DFT results

PdPt12Sn3 (P4/mmm) by r2SCAN → ε_2^inter(3 eV) 17, ε_2^inter(5 eV) 6.8
AgAuSn intermetallic (R-3m, rhombohedral) by r2SCAN → ε_2^inter(0.5 eV) 38, ε_2^inter(0.75 eV) 44, ε_2^inter(1 eV) 41, ε_2^inter(1.25 eV) 38, ε_2^inter(1.5 eV) 25, ε_2^inter(2 eV) 14
Y2Pd2Cu3 (C2/m) by r2SCAN → ε_2^inter(3 eV) 10, ε_2^inter(5 eV) 6.3
LaAg6Ga2 intermetallic (P4/mmm, tetragonal) by r2SCAN → ε_2^inter(0.5 eV) 99, ε_2^inter(0.75 eV) 64, ε_2^inter(1 eV) 45, ε_2^inter(1.25 eV) 27, ε_2^inter(1.5 eV) 22, ε_2^inter(2 eV) 14